Computed values

| compound | symmetry | case | theory | near-Fermi-level density of states (DOS, window half-width ≈ 0.2 eV) [states/eV per atom] | Fermi-surface average of vF [10⁵ m/s] |
|---|---|---|---|---|---|
| RuPdAlGa | Pmmm, no. 47 | keeping the RuPdZnGa lattice | TPSS | 0.295 | 5.481 |